| Compound | Space group | Theory | Mean electron effective mass [electron masses] |
|---|---|---|---|
| LiAl(CN2)2 | Pbcn | r2SCAN | 0.86 |
| beta-Nb3Cl8 | R-3m | r²SCAN+rVV10 | 7.30 |
| C6H9ClN2O2 | C2/c | r²SCAN+rVV10 | 3.10 |
| beryllium platinum bromide Be2PtBr8 | C2/m | r²SCAN+rVV10 | 16.00 |
| strontium tungsten nitride SrWN3 | C2/m | r2SCAN | 1.30 |
| plutonium vanadium chloride Pu2VCl8 | C2/m | r²SCAN+U+rVV10 | 26.00 |
| TlTaTeO6 | P312 | r2SCAN | 0.68 |
| Gd2Hf2O7 | Fd-3m | r2SCAN | 0.75 |
| C14H9Cl3N2 | P-1 | r²SCAN+rVV10 | 18.00 |
| tantalum iridium tin germanide Ta2Ir2SnGe | Pm | r2SCAN | 0.32 |
| CsMnHP3O10 | C2 | r²SCAN+U | 0.88 |
| Ag2SiS3 | Cmc21 | r2SCAN | 0.26 |